Formula; Symmetry; System; Method; Remark; Result
indium gallium oxide (amorphous, 2 In per 1 Ga); -; "Ga atom (bonded to 5 O; 3.71 Å from the defect) at interstitial H (charge -1; as H on metal; nearest metals In at 1.8 Å, In at 1.9 Å, In at 2.9 Å, In at 3.0 Å and Ga at 3.7 Å)"; r2SCAN; "not checked against measurements; a learned potential made the glass; usually not the lowest form at this charge; without the cell's charged background, about 0.2 eV higher per unit of positive charge; with the core hole its sign may differ"; "initial-state gallium 1s core-electron binding energy minus its mean value in the film without defects -0.60 eV; initial-state contribution to the Ga 1s binding energy shift, referenced to the same atom with no defect present -0.48 eV"
ruthenium; P63/mmc; interstitial B paired with interstitial O, 96-site supercell, pair separation 3.16 Å, 1 common host neighbor, B coordinated by 6 Ru and O by 4 Ru; r2SCAN; -; "V_rel(pair) − ΣV_rel(isolated defects) 0.4 Å^3; maximum host-atom displacement 0.35 Å; B Bader charge 0.01 e; shortest boron-ruthenium distance 1.96 Å; O Bader charge -0.96 e; shortest oxygen-ruthenium distance 1.87 Å"
bixbyite In2O3; Ia-3; Cd on In's site, charge 0, spin 1/2, on the In site with 6 O at a mean 2.19 Å, about C2 symmetry, nucleus: In with 6 O at 2.13 to 2.23 Å, 2.22 Å from the atom with the most spin, mean of 2 alike; HSE06; the isotropic part lacks core polarization; "principal ¹¹⁵In hyperfine coupling constant of smallest magnitude -63.4 MHz; indium-115 hyperfine tensor eigenvalue with the second-largest absolute value -64.6 MHz; principal ¹¹⁵In hyperfine coupling constant of largest magnitude -65.8 MHz"
reaction 3 MoI4(g) + 2 SiH3N(CH3)2(g) → Mo3Si(s) + SiI4(g) + 2 CH3NCH2(g) + 8 HI(g); -; -; rev-vdW-DF2; this method missed its lab check, putting depositions too far uphill; "electronic reaction energy ΔEr 1.69 eV; free energy change of the reaction at 200 °C, 1 bar of each gas -2.36 eV; free energy change of the reaction at 300 °C, 1 bar of each gas -3.06 eV; free energy change of the reaction at 400 °C, 1 bar of each gas -3.76 eV"
SnSSe (Se-Sn-S upward) on SnSe2, AbC AcB stacked heterobilayer; -; registry given bottom first, anions in caps, strained to a shared lattice constant a; rev-vdW-DF2; not checked against measurements; "energy of the valence band top measured from the vacuum level above -6.347 eV; E_CBM w.r.t. the vacuum above the top surface -5.750 eV"
bare C54-TiSi2(001); -; N atom (bonded to 2 C and Si) of intact adsorbed SiH3(NiPr2), coverage 0.64 per nm²; r2SCAN ΔSCF on r2SCAN+rVV10 geometries; "not checked against measurements; the thin slab distorts; the surface is metastable, as it has a lower form; a bond of the surface opens"; "ΔBE(N 1s) vs. N bonded to 2 C and Si in SiH3(NiPr2)(g) (adsorbate-free surface work function added) -1.88 eV; initial-state part of the N 1s shift (relative to N bonded to 2 C and Si in gaseous SiH3(NiPr2), after adding the adsorbate-free surface's work function) 0.17 eV; final-state (screening) part of the N 1s shift (relative to N bonded to 2 C and Si in gaseous SiH3(NiPr2), after adding the adsorbate-free surface's work function) -2.05 eV"
hydroxylated (-111) surface of monoclinic HfO2 with 2.3 terminal and 2.3 bridging OH groups per nm²; -; "surface Hf atom (bonded to 5 O, and to O of the adsorbate; 1.5 Å below the adsorbate-free surface's top heavy atom) beside intact adsorbed HCHO, at a coverage of 0.76/nm²"; r2SCAN on r2SCAN+rVV10 geometries; a bond of the surface opens; "ground-state Bader charge of Hf 2.67 e; Bader charge on Hf in the core-hole state, including the charge of the hole 2.83 e"
β-Si3N4(0001) (NH2: 6.0 nm⁻², NH: 6.0 nm⁻²); -; "band of the bend of NH bonded to Ru and Si (mixed with the bend of NH bonded to two Si; rock of CH2 bonded to two C; the lower in wavenumber of 2 such; one mode per cell) at the reacting site after the step N-H* + Ru(EtCp)(dmpd) → N-Ru(EtCp)* + Hdmpd (dmpd = 2,4-dimethylpentadienyl), computational cell 1.5 nm² in area"; r2SCAN+rVV10; "such values missed their lab check in r2SCAN+rVV10; the product may have lower forms"; ω_harm 777 cm-1
Si(111) slab with Cl surface coverage of 15.6 atoms per square nanometre, built from the bare (2×2) surface with adatoms and rest atoms; -; periodic surface cell, 1.53 nm² in area; r2SCAN+rVV10; a rebuilt layer, which a real surface needn't reach; "Bader charge before modification (mean), lifted surface Si bonded to 3 added Cl 0.35 e; mean Bader charge of lifted surface Si bonded to 3 Cl from the added atoms, after modification 2.26 e"
HF-mediated Si–O bond scission in the SiO2 model cluster Si(OH)2F-OSi(OH)3 in water; -; without additional explicit water molecules, etchant 1 mol L⁻¹, associative route; LC-ωPBE-D3(BJ)/SMD//B3LYP-D4; this method missed its lab check; "Δ‡G at 25 °C (greatest increase from the reactants or any preceding local minimum) 94.8 kJ mol⁻¹; log₁₀(k_TST/s⁻¹) per bond (25 °C, [etchant] = 1 M) -3.8"
single Fe atom adsorbed at an A-type, square-microfaceted step of Pd(111); -; -; transition-state theory on r2SCAN+rVV10 with PBEsol's prefactor; "this method missed its lab check on barriers; the adatom is metastable, as it's lower once it enters or rearranges the surface; the slab's magnetism may be an artefact"; "ledge-diffusion hop rate per path along the step bottom at 25 °C 680 s⁻¹; ledge-diffusion hop rate per path along the step bottom at 100 °C 66000 s⁻¹; ledge-diffusion hop rate per path along the step bottom at 250 °C 1.2e+07 s⁻¹; ledge-diffusion hop rate per path along the step bottom at 400 °C 2.2e+08 s⁻¹"
IGZO; P2/m; interstitial N atom, Ga and Zn ordered in rows, charge 0, spin 1/2, about Cs symmetry, nucleus: O with 1 N at 1.34 Å and 2 In at 2.15 Å, 1.34 Å from the atom with the most spin; PBEsol on HSE06 geometries; the sign means little, as η is near 1; ¹⁷O CQ 10.4 MHz
carbon; Fd-3m; defect pair of a monovacancy and an interstitial H atom, total spin moment of 2 μB in the -1 charge state and 1 μB in the -2 charge state; HSE06; "from an extrapolated curve; such barriers missed their lab check, and real ones can be far lower"; classical e⁻ capture barrier (CCD curve crossing, q_initial = -1) 1.05 eV
substitutional W on a Si site at the C54 TiSi2(001)/bilayer graphene coincidence interface; -; most stable site, one solute atom per 0.59 nm², matched at 1:4 surface cells, rotated by 0.1°, graphene strained by -2.8% and -3.4%, with a the shortest axis and c the longest; r2SCAN+rVV10; an idealized interface, with no sites tried inside the graphene; "distance between the tungsten solute and its closest silicon neighbor 2.44 Å; distance between the tungsten solute and its closest titanium neighbor 2.70 Å; Bader partial charge of the W impurity atom -0.14 e; volume of the Voronoi polyhedron around the W solute 16.5 Å^3"
gallium nitride; -; defect pair of substitutional Ca on the Ga site and substitutional P on the N site, spin-polarized, total moment 0 μB at charge state +1 and 1 μB at charge state 0, not the lowest-energy structure but a metastable one at charge state 0; HSE06 + one-dimensional multiphonon theory; "a lower electronic state was found; the carrier changes its orbital on the way; one vibration describes it poorly; from an extrapolated curve; such values missed their lab check badly, and real capture can be far faster"; "direct MPE electron capture cross section at room temperature (initial charge +1) 1.2e-14 cm²; direct MPE electron capture cross section at 150 K (initial charge +1) 1.6e-14 cm²; direct MPE electron capture cross section at 450 K (initial charge +1) 1e-14 cm²; electron capture coefficient Cn at room temperature by direct multiphonon capture, initial charge state +1 3.1e-07 cm³/s; Eσ for electron capture near 300 K, initial charge state q = +1 -0.01 eV"
gas-phase insertion TaH3Cp2 + SiH2 → TaH2(SiH3)Cp2; -; -; transition-state theory with Eckart tunneling on r2SCAN-D4//ωB97X-D3(BJ); "the same calculation in ωB97M-V missed its lab check on rates; in ωB97M-V at 300 °C it's limited by collisions, so only an upper bound; overstated, as the saddle lies below the reactants; may be far slower at low pressure"; "log10 of the bimolecular rate constant in cm³/(molecule·s) at 100 °C (high-pressure limit) -9.4; log10 of the bimolecular rate constant in cm³/(molecule·s) at 200 °C (high-pressure limit) -9.3; log10 of the bimolecular rate constant in cm³/(molecule·s) at 300 °C (high-pressure limit) -9.3; log10 of the bimolecular rate constant in cm³/(molecule·s) at 400 °C (high-pressure limit) -9.2"
α-cristobalite SiO2(101) with a single-silanol density of 4.9 nm⁻²; -; "band of the bend of OH bonded to Si (mixed with the C-C stretch of CH3 bonded to C; rock of CH3 bonded to C; 2 modes per cell) at the reacting site after the step O-SiMe3* + AlMe2(OiPr) → O-AlMe(OiPr)* + SiMe4 (earlier: SiMe3(NMe2) binds at O-H and loses NMe2 as HNMe2), computational cell 1.6 nm² in area"; r2SCAN+rVV10; the product may have lower forms; relative contribution of the named vibration to the band 43 %
a free-standing (011) film of 8 cation layers cut from antipolar orthorhombic (Pbca) Hf0.5Zr0.5O2; -; indexed on a 10.0 × 5.2 × 5.1 Å cell, Hf and Zr in alternate planes, with 3 H2O taken up on each face per 73 Å² cell; PBEsol on r2SCAN+rVV10 geometries; not checked against measurements; "relative energy (references: bulk monoclinic P21/c and free H2O, 0 K) 181.0 meV per cation; E(parent bulk) − E(monoclinic P21/c bulk) 40.9 meV per cation"
Ge wet-etch step modeled by Ge-Ge cleavage of the GeH2(GeH3)-GeH3 cluster with HF in water; -; with 4 extra water molecules treated explicitly, 1 mol L⁻¹ etchant, direct pathway involving no adduct; ωB97M-V/SMD//B3LYP-D4; "this method missed its lab check; a structure keeps a stray imaginary mode; ωB97M-V's barriers for Ge and SiGe are far above those from measured etch rates"; "Δ‡G at 25 °C (greatest increase from the reactants or any preceding local minimum) 152.4 kJ mol⁻¹; log₁₀(k_TST/s⁻¹) per bond (25 °C, [etchant] = 1 M) -13.9; log10 k_Eyring (second order, per bond, k in L mol⁻¹ s⁻¹, dilute limit, 25 °C) -13.9"
baddeleyite (zirconia); -; defect pair of substitutional Cl on the O site and substitutional Ta on the Zr site, charge -1, spin 1/2, on the O site with 3 Zr at a mean 2.09 Å, about C1 symmetry, nucleus: Zr with 6 O at 2.03 to 2.26 Å and 1 Cl at 2.60 Å, 3.64 Å from the atom with the most spin; PBEsol on HSE06 geometries; "hardly checked against measurements for such a metal; this charge is never the stable one; the isotropic part lacks core polarization"; axial hyperfine parameter b of ⁹¹Zr (defined by A∥ = a + 2b) -0.89 MHz
a-InGaZnO (In:Ga:Zn = 4:2:3); -; "In atom (bonded to 5 O; 3.67 Å from the defect) at an O vacancy with one H 3.5 Å away (charge -1; as H on metal; the missing O was bonded to 3 In and 1 Zn; the metals nearest to the vacant site are In at 1.9 Å, In at 2.2 Å, In at 2.2 Å, In at 2.4 Å and Zn at 2.9 Å)"; LAK on r2SCAN geometries; "such values missed their lab check, which had only other elements; a learned potential made the glass; it may ionize in a larger cell; metals trap two of the electrons, and in HSE06 such forms are almost never as stable as charge +1"; quadrupole coupling constant C_Q of ¹¹⁵In -79 MHz
Al3Ni2; P-3m1; Ag diffusing by the vacancy mechanism, occupying the Al lattice site, associated with a missing Al atom; optB86b-vdW on r2SCAN geometries; "the same calculation in r2SCAN missed its lab check; an upper bound"; diffusion activation energy at constant vacancy concentration 0.62 eV
hydroxylated wurtzite ZnO(0001), with 5.6 bridging OH per nm²; -; "surface Zn atom (bonded to 4 O, and to F of the adsorbate; 1.0 Å below the adsorbate-free surface's top heavy atom) beside reacted NF3 (split into NO (with O from the slab, on O) and 3 × F (on Zn)), coverage 0.92 per nm²"; r2SCAN ΔSCF on r2SCAN+rVV10 geometries; "its lab check passed, but had no case like this; the slab has an unscreened polarization field; other products may be lower"; ΔBE_final(Zn 2p3/2) vs. substrate peak 0.62 eV
indium gallium oxide (amorphous, 1 In per 2 Ga); -; "O atom (bonded to 3 In and 1 Ga; 3.06 Å from the defect) at interstitial H (charge -1; as H on metal; nearest metals Ga at 1.7 Å, In at 1.9 Å, Ga at 3.1 Å, Ga at 3.2 Å and In at 3.2 Å)"; LAK on r2SCAN geometries; "such values missed their lab check; a learned potential made the glass; usually not the lowest form at this charge; includes a lasting rearrangement of the glass"; ¹⁷O quadrupole coupling constant (C_Q) -1.02 MHz